When the (100) surface of IrTaCa [P4/nmm] (8.9 Å film) is calculated with DFT-r2SCAN, the surface energy per unit area is 1.68 J/m². When V_Sn[0] (next to 1 Co and 8 Sn) in Sn8Co [P31m] (27-atom cell, Co-rich) is calculated with MACE-MPA-0 (machine-learned potential), the E_f is 0.27 eV. We ran MACE-MPA-0 (machine-learned potential) on Pd_S[0] in Pt3PdS4 [P42/m] (32-atom cell, from the pure elements) and found that its E_f is 2.29 eV. We ran DFT-r2SCAN on Na_W in scheelite-type barium tungstate (1 in 8) and found that its total spin magnetic moment of the cell is 5 Bohr magnetons and its max. atomic spin moment m_s is 0.812 Bohr magnetons. When SrGeN2 [I-42d] is calculated with DFT-HSE06, the lattice parameter a is 5.621 Å, the lattice constant c is 7.247 Å, the density is 5.461 g/cc, the mean nearest-neighbour distance is 2.049 Å and the shortest interatomic distance d_min is 1.869 Å. When Cd2Zn3Hg3S2Te6 [C2] is calculated with DFT-HSE06, the calculated VBM–CBM gap is 1.02 eV. We ran N12 on Bi3SbS6 [Cmc21] and found that its calculated minimum direct energy gap is 1.598 eV. We ran DFT-PBEsol on the (101) surface of Mg2Pt [I4/mcm] (14.7 Å film) and found that its surface energy per unit area is 1.26 J/m². When the (110) surface of Ta3V2C5 [I4/mmm] (6.5 Å film) is calculated with DFT-r2SCAN, the average DOS within approximately ±0.2 eV of the Fermi level is 0.572 states/eV per atom. When Cd_Li in cubic lithium sulfide (1 in 32) is calculated with DFT-PBEsol, the total spin magnetic moment of the cell is 1 Bohr magnetons and the max. atomic spin moment m_s is 0.153 Bohr magnetons. We ran HISS on the (001) surface of BiAsS3 [Pnma] (19.5 Å film) and found that its electron affinity is 4.39 eV. When the (100) surface of Mo5Ta3 [I4mm] (9.0 Å film) is calculated with DFT-r2SCAN, the mean nearest-neighbour distance is 2.675 Å, the film thickness (nucleus to nucleus) is 6.864 Å and the shortest interatomic distance d_min is 2.636 Å.